DFT results

Formula  Symmetry  Functional  Formation energy from the elements [eV per atom]  observed
triclinic Al2F24Ge4Hg9  P-1, triclinic  r²SCAN+D4  -2.28  -
monoclinic Ga2NaTe3Tl  C2/m, monoclinic  r²SCAN+rVV10  -0.55  -
tetragonal N3OSc3Zr  P4mm, tetragonal  r²SCAN  -2.41  -
Ti2Ni2Sn  P4/mbm  r²SCAN  -0.47  -
orthorhombic H4N4TcV  Pbcm, orthorhombic  r²SCAN+rVV10  -0.54  -
orthorhombic Cs2Ge3Hf4Na2O16  Cmm2, orthorhombic  r²SCANh  -2.73  -
tetragonal Nb3TiZn  I4mm, tetragonal  r²SCAN  -0.06  -
orthorhombic GaLa2O7Sb  Imma, orthorhombic  r²SCAN  -2.73  -
triclinic ordered Cs0.5Li0.5GaSeCl2  P1, triclinic  HSE  -1.42  -
tetragonal Ca5Cu8La3O16  P4/mmm, tetragonal  r²SCAN  -2.15  -
Th2CF2  P-3m1  r²SCAN  -2.45  -
orthorhombic LiNbO5Si  Pnma, orthorhombic  r²SCAN  -2.89  -
monoclinic SeTe2Zr  P2_1/m, monoclinic  r²SCAN+D4  -0.97  -
tetragonal Al2Mn3Si4  I4/mmm, tetragonal  r²SCAN+rVV10  -0.30  -
orthorhombic BaMn2OTe2  Imm2, orthorhombic  r²SCAN  -1.55  -
tetragonal BiCu2O4  I4_1/a, tetragonal  r²SCAN+U  -0.96  -
monoclinic O4RhV  Cc, monoclinic  r²SCAN+U  -1.77  -
orthorhombic Al5Ti3Zn4  Pmmm, orthorhombic  GGA-PBEsol  -0.38  -
N-Nb2O5  -  HSE  -2.75  Nb2O5 (high-temperature form, P2/m): formation enthalpy -454 kcal/mol, or -2.812 eV/atom (298 K)
orthorhombic IrSbTh  Pnma, orthorhombic  r²SCAN  -0.99  -
cubic B3Be3Li4  Im-3m, cubic  r²SCAN  0.10  -
hexagonal GeTc6V  P-6m2, hexagonal  r²SCAN  0.03  -
tetragonal AsO5RuTh3  P4/nmm, tetragonal  r²SCAN  -3.35  -
rhombohedral O4Sc7Zr  R3m, rhombohedral  r²SCAN  -2.03  -